Computed values

Compound, Space group, System, Theory, Result
Ru2MnHf, P4/mmm, Ru-99 Mossbauer data, DFT (r2SCAN), Ru isomer shift relative to Ru metal -0.14 mm/s; eQV_zz(Ru) -0.27 mm/s; Vzz(Ru) -3.55 ×10²¹ V/m²; Ru-site field-gradient asymmetry parameter 0.71
Ru4SrAs12, Im-3, Ru-99 Mossbauer data, DFT (r2SCAN), Ru isomer shift relative to Ru metal -0.39 mm/s; eQV_zz(Ru) 0.54 mm/s; Vzz(Ru) 6.99 ×10²¹ V/m²; Ru-site field-gradient asymmetry parameter 0.00
RuRb3F6, P-1, Ru-99 Mossbauer data, DFT (r2SCAN), Ru isomer shift relative to Ru metal -0.76 mm/s; eQV_zz(Ru) -1.81 mm/s; Vzz(Ru) -23.4 ×10²¹ V/m²; Ru-site field-gradient asymmetry parameter 0.05
RuCoMg2Sb2, Ibam, Ru-99 Mossbauer data, DFT (r2SCAN), Ru isomer shift relative to Ru metal -0.60 mm/s; eQV_zz(Ru) 0.13 mm/s; Vzz(Ru) 1.64 ×10²¹ V/m²; Ru-site field-gradient asymmetry parameter 0.68
Ga3Ru2La3, C2/m, Ru-99 Mossbauer data, DFT (r2SCAN), Ru isomer shift relative to Ru metal -0.20 mm/s; eQV_zz(Ru) 1.38 mm/s; Vzz(Ru) 17.9 ×10²¹ V/m²; Ru-site field-gradient asymmetry parameter 0.71
PdRuNb, C2/m, Ru-99 Mossbauer data, DFT (r2SCAN), Ru isomer shift relative to Ru metal -0.06 mm/s; eQV_zz(Ru) 0.69 mm/s; Vzz(Ru) 8.89 ×10²¹ V/m²; Ru-site field-gradient asymmetry parameter 0.05
Zn2RuLa, P2_1/m, Ru-99 Mossbauer data, DFT (r2SCAN), Ru isomer shift relative to Ru metal -0.29 mm/s; eQV_zz(Ru) 1.08 mm/s; Vzz(Ru) 13.9 ×10²¹ V/m²; Ru-site field-gradient asymmetry parameter 0.20
Ru3HoB2, P6/mmm, Ru-99 Mossbauer data, DFT (r2SCAN), Ru isomer shift relative to Ru metal -0.16 mm/s; eQV_zz(Ru) -0.53 mm/s; Vzz(Ru) -6.79 ×10²¹ V/m²; Ru-site field-gradient asymmetry parameter 0.76
RuTa3, Pm-3n, Ru-99 Mossbauer data, DFT (r2SCAN), Ru isomer shift relative to Ru metal 0.11 mm/s; eQV_zz(Ru) 0.00 mm/s
Ru4DyB4, I4_1/acd, Ru-99 Mossbauer data, DFT (r2SCAN), Ru isomer shift relative to Ru metal -0.22 mm/s; eQV_zz(Ru) -0.44 mm/s; Vzz(Ru) -5.67 ×10²¹ V/m²; Ru-site field-gradient asymmetry parameter 0.87
Ga2CuRuLa, P4/nmm, Ru-99 Mossbauer data, DFT (r2SCAN), Ru isomer shift relative to Ru metal -0.34 mm/s; eQV_zz(Ru) 0.94 mm/s; Vzz(Ru) 12.1 ×10²¹ V/m²; Ru-site field-gradient asymmetry parameter 0.00
GaRuCu2, P4/mmm, Ru-99 Mossbauer data, DFT (r2SCAN), Ru isomer shift relative to Ru metal -0.56 mm/s; eQV_zz(Ru) -0.69 mm/s; Vzz(Ru) -8.86 ×10²¹ V/m²; Ru-site field-gradient asymmetry parameter 0.00
Al4Ir2RuLa, R-3m, Ru-99 Mossbauer data, DFT (r2SCAN), Ru isomer shift relative to Ru metal -0.51 mm/s; eQV_zz(Ru) -0.17 mm/s; Vzz(Ru) -2.24 ×10²¹ V/m²; Ru-site field-gradient asymmetry parameter 0.00
Ru2YGe2B, P4/mmm, Ru-99 Mossbauer data, DFT (r2SCAN), Ru isomer shift relative to Ru metal -0.44 mm/s; eQV_zz(Ru) 0.31 mm/s; Vzz(Ru) 4.03 ×10²¹ V/m²; Ru-site field-gradient asymmetry parameter 0.70
Ca3RuGa3Ge2, P-62m, 99Ru Mössbauer spectrum, DFT (r2SCAN), Ru isomer shift relative to Ru metal -0.35 mm/s; eQV_zz(Ru) -0.90 mm/s; Vzz(Ru) -11.6 ×10²¹ V/m²; Ru-site field-gradient asymmetry parameter 0.00
La6Ru2In, C2/m, 99Ru Mössbauer spectrum, DFT (r2SCAN), Ru isomer shift relative to Ru metal -0.04 mm/s; eQV_zz(Ru) 1.15 mm/s; Vzz(Ru) 14.8 ×10²¹ V/m²; Ru-site field-gradient asymmetry parameter 0.07